crystal & symmetry & case & method & remark & result \\
\hline
diamond-cubic Ge & Fd-3m & interstitial Ge, at the measured lattice, charge +2, atom: Ge with 10 Ge at 2.60 to 2.91 Å, part of the defect & r2SCAN meta-GGA & - & ground-state q_Bader(Ge) 0.30 e; change in Ge Bader charge relative to the perfect crystal 0.30 e \\
argutite (germanium dioxide) & - & N at the O position next to H at an interstitial site, charge state 0 & r2SCAN meta-GGA & - & atoms-in-molecules (AIM) charge of one germanium atom 2.0 Å from the defect's center 2.53 e; ⟨q_Bader⟩ over 2 Ge atoms at 2.1 Å from the defect centre 2.52 e; ⟨q_Bader⟩ over 2 O atoms at 2.3 Å from the defect centre -1.30 e; ⟨q_Bader⟩ over 2 O atoms at 2.4 Å from the defect centre -1.30 e; atoms-in-molecules (AIM) charge of one oxygen atom 2.5 Å from the defect's center -1.30 e; atoms-in-molecules (AIM) charge of one oxygen atom 2.6 Å from the defect's center -1.29 e \\
H-terminated Si0.5Ge0.5(100)-(2×1) (one H per dimer atom) & - & surface Ge atom (bonded to H and 2 Ge, and to C of the adsorbate; 0.1 Å above the adsorbate-free surface's top heavy atom) beside reacted CO (inserted into a surface Ge-Si bond), adsorbed at a surface density of 0.82 × 10¹⁴ per cm² & r²SCAN on r²SCAN+rVV10 geometries & one random arrangement of the alloy; other products may be lower & ground-state partial charge on Ge from Bader analysis 0.58 e; Bader atomic charge q(Ge) in the core-hole final state, hole charge counted 0.31 e \\